DFT results

1. w-Al0.67Sc0.33N with 6.25% Hf and 2.08% compensating vacancies on the cation sublattice, stress-free, one quasi-random Al28Sc16Hf3N48 cell: DFT (PBEsol) static dielectric constant perpendicular to c at fixed strain 10.35, static dielectric tensor component ε33 at fixed strain 15.53
2. fcc Al, Mn-vacancy complex, in the lowest form on its migration path: RPBE (remark: a rival form or path lies close; the same calculation in PBEsol missed its lab check) V_rel -12.7 Å³
3. zinc blende GaN with Zn on 16.7% of the cation sites and Si on 16.7% of the cation sites, stress-free, one quasi-random Ga32Zn8Si8N48 cell: r2SCAN+rVV10 effective coordination number of N 3.7, average length of bonds to N 1.901 Å
4. dissociative electron ionisation of an isolated RhOCl2 molecule giving neutral RhOCl, Cl⁺ and 2 outgoing electrons: B2GP-PLYP-D3(BJ)//ωB97X-D3(BJ) (remark: not checked against measurements) 0 K thermochemical threshold energy 15.86 eV
5. orthorhombic TiSi2 in Fddd, vacancy-assisted W migration, on Ti's site, paired with a vacancy of Ti, axes a < b < c: DFT (r2SCAN) (remark: this method missed its lab check) diffusion activation energy at constant vacancy concentration 5.46 eV
6. β-Ga2O3 in C2/m, F on O's site next to a vacancy of Ga, charge 0, spin 1, on the Ga site with 4 O at a mean 1.84 Å and the O site with 3 Ga at a mean 1.91 Å, about C1 symmetry, nucleus: Ga with 4 O at 1.83 to 1.87 Å, 3.53 Å from the atom with the most spin: hybrid DFT (HSE06) (remark: the isotropic part lacks core polarization) smallest-magnitude principal value of the ⁶⁹Ga hyperfine tensor -25.1 MHz, middle principal value of A(⁶⁹Ga) by magnitude -26.6 MHz, ⁶⁹Ga principal hyperfine coupling constant (largest in magnitude) -26.9 MHz
7. Pd(111) with one top-layer Pd atom replaced by Cu: BEEF-vdW on rescaled rev-vdW-DF2 geometries (remark: the same calculation in rev-vdW-DF2 missed its lab check on pure metals) E_sub (Cu replacing Pd, solid Cu and Pd as references) -0.21 eV, segregation energy relative to the equivalent site 4.5 Å below the surface (negative if this site is favored) 0.07 eV
8. CuAl2 in I4/mcm, Ar trapped at a vacancy of Al, Ar next to 11 Al and 4 Cu: DFT (r2SCAN) minimum Ar-Al distance 2.80 Å, minimum Ar-Cu distance 2.86 Å, off-centre distance of argon from the closest ideal aluminum site (vacated) 0.45 Å
9. Al3Sc in Pm-3m, free-standing 0.72 nm thick (110) film, 5 atomic layers, both faces Al-terminated, with 4.2 H atoms/nm² adsorbed in an ordered layer on the top face: DFT (r2SCAN) Fermi-level DOS normalized per conductor atom 0.412 states/(eV atom)
10. β-Si3N4 in P6_3/m, Si-site vacancy, charge -3, spin 1/2, about Cs symmetry, nucleus: Si with 4 N at 1.66 to 1.76 Å, 3.7 Å from the atom with the most spin, mean of 2 alike: r2SCAN on HSE06 geometries net spin within the atom's Voronoi cell 0.009 electrons
11. mono-F-terminated Si(100)-(2×1) (one F bonded to each dimer atom), etch step (*Si)SiF3 → *SiF + SiF2(g) (SiF2 leaving; once the site has reacted with 2 F2), 1.18 nm² cell: ωB97M-V//r2SCAN+rVV10 with a CCSD(T) cluster correction (remark: r2SCAN+rVV10 missed its lab check on desorption) reaction energy to the separated products 2.35 eV, product desorption energy 0.18 eV
12. gas-phase bond fission of CFCl2I yielding CFClI + Cl: ωB97M-V//ωB97X-D3(BJ) (remark: not checked against measurements) bond dissociation energy D_0 3.20 eV
13. alpha-quartz SiO2, complex formed by As at the Si position and F at the O position, charge -1, spin 1/2, about C1 symmetry, nucleus: As with 3 O at 1.83 to 2.04 Å, part of the defect and with the most spin: PBEsol on HSE06 geometries (remark: this charge is never the stable one) ⁷⁵As NQCC -246 MHz, net spin within the atom's Voronoi cell 0.647 electrons
14. gas-phase reaction BH3 → BH + H2: PBE0-D3(BJ)//ωB97M-V (remark: not checked against measurements; the saddle lies below the separated products) ΔH‡ (298 K), one step 360.3 kJ mol⁻¹
15. a-HfO2 surface, F surface density 6.7 nm⁻², reaction Hf* + F* + Hacac(g) → Hf(acac)* + HF(g) at a top Hf atom (originally bonded to 5 F and 1 O), 1.19 nm² cell: RPBE//r2SCAN+rVV10 (remark: not checked against measurements; a state may be metastable; one patch of a glass that a learned potential made; the surface is metastable, as it has a lower form) ligand-uptake reaction energy 0.15 eV
16. reaction Rh(CH2CHCCH2)(Cp)* → Rh(Cp)* + CH2CHCCH2* on Rh(111): RPBE//rev-vdW-DF2 (remark: this method puts whole depositions too far uphill) reaction energy relative to isolated adsorbed species, without coadsorbate interactions -0.19 eV